Calculated properties

Task: estimate the r2SCAN result for Zr2BeC2 (space group R3m).
Answer: formation energy -0.8 eV per atom

Q: What does r²SCAN+rVV10 give for potassium aluminum telluride (KAlTe2) (space group I4/mcm)?
A: The density is 4.21 g/cm³, the energy above competing phases is -85 meV/atom and the cohesive energy is 3.37 eV/atom.

Q: What does r2SCAN give for defect chalcopyrite zinc gallium telluride (space group I-4)?
A: The magnetic moment is 0.0 μB per atom.

Task: estimate the r2SCAN result for manganese iron boride (MnFe2B3) (space group C2).
Answer: formation energy -0.3 eV per atom

Task: estimate the r²SCAN+rVV10 result for lanthanum thorium tin selenide (La2ThSnSe3) (space group Cc).
Answer: volume 27 Å³ per atom

Task: estimate the r²SCAN+rVV10 result for sodium cadmium indium telluride (NaCd2InTe4) (space group I-4).
Answer: volume 36 Å³ per atom

Q: What does HSE06 give for BaCaP6 (space group Cm)?
A: The computed band gap is 0.3 eV.

Q: What does HSE06 give for lithium hexahydroaluminate (space group Pnn2)?
A: The computed band gap is 5.0 eV.